HSE predicts that monoclinic UCa$_{2}$Na$_{3}$O$_{6}$ in C2/m, #12 has a theoretical energy gap of 4.04 eV.
r²SCAN gives rhombohedral V$_{2}$PbSr$_{2}$O$_{8}$ in R3m, #160 an electron occupation of the 2p subshell per oxygen atom of 4.9 and a centre of gravity of the occupied O 2p states with respect to the top of the valence band of -1.76 eV.
r2SCAN shifted to the HSE06 gap gives tetragonal MgP in P4$_{2}$/mnm, #136 a theoretical excess of the optical onset over the energy gap of 0.78 eV, an E$_{onset}$ (direct absorption, α = 10/μm) of 2.79 eV, an absorption coefficient at 589 nm from direct transitions of 0.51 per μm and an ideal solar cell efficiency for a 0.5 μm thick absorber with direct absorption only of 11.2 %.
r²SCAN gives Nb4SnGeC2 in P-6m2 an electric field gradient V$_{zz}$ at Sn of -25.2 ×10²¹ V/m², an EFG asymmetry (Sn) of 0.00, an electric field gradient V$_{zz}$ at Ge of -13.8 ×10²¹ V/m², an EFG asymmetry (Ge) of 0.00, a magnitude of e²qQ/h at the Ge site of 65.6 MHz and a Ge NQR frequency ν$_{NQR}$ (highest line) of 10.9 MHz.
r2SCAN+rVV10 gives triclinic C$_{14}$H$_{12}$ClNO$_{3}$S in P$\bar{1}$, #2 an energy above hull (E$_{hull}$) of 258 meV per atom, a cohesion energy of 5.00 eV per atom and a mass per unit volume of 1.58 g/cc.
r²SCAN gives orthorhombic In$_{5}$Ag$_{6}$Ca$_{3}$ in Immm, #71 an interband ε$_{2}$ at 0.5 eV of 101, an interband ε$_{2}$ at 0.75 eV of 59, an interband ε$_{2}$ at 1 eV of 38, an interband ε$_{2}$ at 1.25 eV of 29, an interband ε$_{2}$ at 1.5 eV of 19 and an interband ε$_{2}$ at 2 eV of 15.
r²SCAN predicts that tetragonal Ga$_{5}$Ba$_{2}$Ge$_{3}$ in P$\bar{4}$m2, #115 has a closest Ga–Ge contact distance of 2.61 Å, a Ge–Ge nearest-neighbor distance of 2.66 Å, a Ga–Ga nearest-neighbor distance of 2.69 Å and a closest Ba–Ga contact distance of 3.46 Å.
r²SCAN gives tetragonal Ga$_{3}$Pt$_{4}$Sr$_{2}$Ge in P$\bar{4}$m2, #115 a σ$_{abs}$/V for a small spherical nanoparticle in water at λ = 400–700 nm of 27 μm²/μm³ and a σ$_{abs}$/V for a small spherical nanoparticle in water at λ = 700–1350 nm of 4.8 μm²/μm³.
r²SCAN gives tetragonal NiCoLa$_{2}$C in P4/mmm, #123 a magnitude of e²qQ/h at the Co site of 97.2 MHz, a Co NQR frequency ν$_{NQR}$ (highest line) of 20.8 MHz, an electric field gradient V$_{zz}$ at Ni of 1.17 ×10²¹ V/m², an EFG asymmetry (Ni) of 0.00, a magnitude of e²qQ/h at the Ni site of 4.60 MHz and a Ni NQR frequency ν$_{NQR}$ (highest line) of 2.30 MHz.
r2SCAN+rVV10 predicts that RbAgZn2Cl6 in C2/c has an electron effective mass along an axis tilted 30 degrees from [101] of 0.39 mₑ, an electron effective mass along an axis tilted 9 degrees from [10$\bar{1}$] of 0.47 mₑ and an effective electron mass in the b direction of 0.52 mₑ.
HSE predicts that monoclinic V$_{2}$CuCaO$_{7}$ in P2/c, #13 has a theoretical energy gap of 3.62 eV.
r²SCAN predicts that tetragonal GdB$_{2}$C$_{2}$ in P4/mbm, #127 has an interband ε$_{2}$ at 3 eV of 4.9 and an interband ε$_{2}$ at 5 eV of 5.6.
r²SCAN predicts that tetragonal Ga$_{3}$Zn$_{4}$AgLa$_{2}$ in P$\bar{4}$m2, #115 has a product of resistivity and electron mean free path along the least favourable axis of 22.7 ×10⁻¹⁶ Ω m².
r²SCAN gives monoclinic Bi$_{2}$SrBaO$_{6}$ in P2$_{1}$, #4 a b-axis hole effective mass of 0.56 mₑ, a hole mass along the a-axis of 0.91 mₑ and an effective mass of holes in the c direction of 6.1 mₑ.
r²SCAN gives triclinic Co$_{2}$YB$_{2}$ in P$\bar{1}$, #2 a net magnetic moment μ of 0.00 Bohr magnetons per atom.
r2SCAN shifted to the HSE06 gap predicts that orthorhombic Li$_{2}$NH in Pnma, #62 has a n(0) of 1.82, a high-frequency dielectric constant of 3.31, a n at 589 nm of 1.87, a birefringence in the long-wavelength limit of 0.076, a birefringence at 589 nm of 0.070 and an Abbe number of 24.
r2SCAN+rVV10 predicts that the 119Sn Mössbauer effect in KBiSn2F8 in P2/m, no. 10 has a Sn Mössbauer isomer shift with respect to CaSnO$_{3}$ or SnO$_{2}$ of 3.82 mm/s, a Mössbauer quadrupole splitting of tin of 1.60 mm/s, an electric field gradient V$_{zz}$ at Sn of -19.3 ×10²¹ V/m² and an EFG asymmetry (Sn) of 0.01.
r²SCAN gives orthorhombic AgCu$_{10}$La in Pmmm, #47 an interband ε$_{2}$ at 0.5 eV of 118, an interband ε$_{2}$ at 0.75 eV of 76, an interband ε$_{2}$ at 1 eV of 40, an interband ε$_{2}$ at 1.25 eV of 32, an interband ε$_{2}$ at 1.5 eV of 23 and an interband ε$_{2}$ at 2 eV of 14.
HSE gives C12H22Si2 in P21/c a theoretical energy gap of 5.33 eV.
r²SCAN predicts that tetragonal AlPd$_{14}$V in P4/mmm, #123 has an E$_{f}$ of -0.24 eV per atom.
r²SCAN predicts that tetragonal Ni$_{4}$HoP$_{2}$ in P4$_{2}$/mnm, #136 (remark: 4f levels left out) has a theoretical energy gap of 0.00 eV.
HSE predicts that trigonal Nb$_{3}$SeBr$_{7}$ in P3m1, #156 has a theoretical smallest valence-to-conduction band separation at the same k-point of 1.56 eV and a theoretical E$_{g}$ (with SOC) of 1.56 eV.
r²SCAN gives orthorhombic Ti$_{4}$Sb in Imma, #74 a bulk elastic modulus of 114 GPa.
r2SCAN+rVV10 predicts that Rb2Hg2SnI4 in I4/mmm has a closest Hg–Sn contact distance of 2.92 Å, a closest Sn–I contact distance of 3.10 Å and a closest Rb–I contact distance of 3.84 Å.
r²SCAN predicts that FeCu2Al3 in P4/mmm has a product of resistivity and electron mean free path along the least favourable axis of 44.4 ×10⁻¹⁶ Ω m².
r²SCAN gives monoclinic Ga$_{4}$Rh$_{2}$Sr$_{3}$ in C2/m, #12 a width of the hyperbolic frequency range of 0.00 eV and an average interband ε₂ between 800 and 2500 nm of 33.
r2SCAN + spin-orbit coupling predicts that triclinic C$_{18}$H$_{26}$K$_{2}$N$_{2}$O$_{4}$S$_{4}$ in P$\bar{1}$, #2 has a SOC-induced valence-band spin splitting of 0.00 meV, a valence-band spin-splitting constant of 0.00 eV Å, a spin splitting of the conduction band of 0.00 meV and a conduction band spin splitting parameter α$_{c}$ of 0.00 eV Å.
r²SCAN predicts that HfMn4P2 in P42/mnm has a net magnetic moment μ of 0.00 Bohr magnetons per atom.
r2SCAN+rVV10 gives Sn-119 Mossbauer data on orthorhombic SnAg$_{2}$TeSe$_{2}$ in Cmc2$_{1}$, #36 a Sn Mössbauer isomer shift with respect to CaSnO$_{3}$ or SnO$_{2}$ of 1.83 mm/s, a Mössbauer quadrupole splitting of tin of 0.90 mm/s, an electric field gradient V$_{zz}$ at Sn of -9.89 ×10²¹ V/m² and an EFG asymmetry (Sn) of 0.79.
r²SCAN predicts that orthorhombic Pt$_{2}$Mg$_{5}$ in Ibam, #72 has a σ$_{abs}$/V for a small spherical nanoparticle in water at λ = 400–700 nm of 22 μm²/μm³ and a σ$_{abs}$/V for a small spherical nanoparticle in water at λ = 700–1350 nm of 3.5 μm²/μm³.
r2SCAN+rVV10 gives monoclinic ThTl$_{2}$Br$_{4}$Cl$_{2}$ in C2/m, #12 an electric field gradient V$_{zz}$ at Br of -3.74 ×10²¹ V/m², an EFG asymmetry (Br) of 0.63, a magnitude of e²qQ/h at the Br site of 27.9 MHz, a Br NQR frequency ν$_{NQR}$ (highest line) of 14.9 MHz, an electric field gradient V$_{zz}$ at Cl of 0.71 ×10²¹ V/m² and an EFG asymmetry (Cl) of 0.88.
r²SCAN gives Fr3RuH7 in Fmm2, no. 42 an E$_{f}$ of -0.27 eV per atom.